Within HSE06, orthorhombic VSi [Pnma, #62] is found to have a density of states within about 0.2 eV of the Fermi level of 0.512 states/eV per atom. Within MN15-L, MnP-type tungsten monophosphide [Pnma, #62] is found to have a density of states within about 0.2 eV of the Fermi level of 0.351 states/eV per atom. Within MS-PBEl, orthorhombic NiCoGeSi [Pmn21, #31] (remark: doubtful) is found to have a density of states within about 0.2 eV of the Fermi level of 0.303 states/eV per atom. orthorhombic MoTiGe2Si2 [Amm2, #38] was studied in HSE06, where its density of states within about 0.2 eV of the Fermi level equals 0.330 states/eV per atom. Within vdW-DF-cx, orthorhombic Nb3C [Cmcm, #63] is found to have a density of states within about 0.2 eV of the Fermi level of 0.483 states/eV per atom. trigonal MoNbSSe3 [P3m1, #156] was studied in rVV10, where its density of states within about 0.2 eV of the Fermi level equals 0.496 states/eV per atom, its shear modulus (Hill average) equals 25.47 GPa, its Young's modulus (Hill average) equals 65.27 GPa, its elastic constant C11 equals 151.8 GPa, its elastic constant C12 equals 48.29 GPa and its elastic constant C13 equals 13.35 GPa. Within optB88-vdW, Zr2PdAl3 [R-3m] is found to have a density of states within about 0.2 eV of the Fermi level of 1.041 states/eV per atom. Within PBEsol, AlB2-type MgB2 [P6/mmm] (+1.5% shear strain between [1-100] and [11-20]) is found to have a density of states within about 0.2 eV of the Fermi level of 0.233 states/eV per atom, a mean Fermi velocity of 8.415 10⁵ m/s, an energy relative to the unstrained cell of 1.194 meV/atom and a shear stress of 2.735 GPa. Within BLYP, ScRuNiAl [F-43m] is found to have a density of states within about 0.2 eV of the Fermi level of 0.340 states/eV per atom and a mean Fermi velocity of 3.404 10⁵ m/s. Within r2SCAN, Ba3La [Cmmm] is found to have a density of states within about 0.2 eV of the Fermi level of 1.380 states/eV per atom, a Drude plasma energy (mean over directions) of 2.502 eV and a resistivity times mean free path, ρλ (mean over directions) of 28.14 10⁻¹⁶ Ω m². rhombohedral AlGeTe2 [R-3m, #166] was studied in PBEsol, where its density of states within about 0.2 eV of the Fermi level equals 0.341 states/eV per atom and its mean Fermi velocity equals 7.951 10⁵ m/s. Within SCAN+rVV10, tetragonal Ni5SiAs [P4/mmm, #123] (uniaxial [001] strain of +1%) is found to have a density of states within about 0.2 eV of the Fermi level of 0.498 states/eV per atom. ScVB4 [P6/mmm] was studied in MS-B86bl, where its density of states within about 0.2 eV of the Fermi level equals 0.205 states/eV per atom. Within PBEsol, tetragonal Zr2Hf2CN3 [P4mm, #99] is found to have a density of states within about 0.2 eV of the Fermi level of 0.291 states/eV per atom, a shear modulus (Hill average) of 174.5 GPa, a Young's modulus (Hill average) of 429.7 GPa, an elastic constant C11 of 486.9 GPa, an elastic constant C12 of 202.6 GPa and an elastic constant C13 of 109.0 GPa. Within r2SCAN-L, trigonal GaSbNP [P3m1, #156] (keeping the GaAlNP lattice) is found to have a density of states within about 0.2 eV of the Fermi level of 0.216 states/eV per atom. trigonal GaSb3As4 [P-3m1, #164] was studied in optB88-vdW, where its density of states within about 0.2 eV of the Fermi level equals 0.408 states/eV per atom. orthorhombic AlV5 [Cmmm, #65] (under an applied pressure of 15 GPa) was studied in PBEsol, where its density of states within about 0.2 eV of the Fermi level equals 0.963 states/eV per atom. monoclinic PtSnTaS6 [Cm, #8] was studied in HISS, where its density of states within about 0.2 eV of the Fermi level equals 0.286 states/eV per atom. Within optB88-vdW, hexagonal ZnCuBa2Ge2 [P-6m2, #187] (keeping the Ba2CuZnSn2 lattice) is found to have a density of states within about 0.2 eV of the Fermi level of 0.796 states/eV per atom. rhombohedral RuLi2Cl6 [R-3, #148] was studied in r2SCAN+D3(BJ) (remark: doubtful: the run may have ended in a false, metastable or unconverged electronic or spin state), where its density of states within about 0.2 eV of the Fermi level equals 0.505 states/eV per atom and its spin polarisation near the Fermi level equals -100 %. trigonal germanium ditelluride [P-3m1, #164] was studied in WC, where its density of states within about 0.2 eV of the Fermi level equals 0.563 states/eV per atom and its mean Fermi velocity equals 10.88 10⁵ m/s. monoclinic Sn2Ge3C [Cm, #8] was studied in r2SCAN, where its density of states within about 0.2 eV of the Fermi level equals 0.046 states/eV per atom. Within optB88-vdW, TiNbSe4 [P2/m] (+2% biaxial strain in the (001) plane) is found to have a density of states within about 0.2 eV of the Fermi level of 0.589 states/eV per atom, an energy relative to the unstrained cell of 7.478 meV/atom and a mean in-plane stress, positive in tension of 2.539 GPa. rhombohedral mercury monoxide [R3m, #160] was studied in BEEF-vdW (remark: doubtful: it relaxed to a cell whose proportions differ from the given one's by over 8%), where its density of states within about 0.2 eV of the Fermi level equals 0.115 states/eV per atom.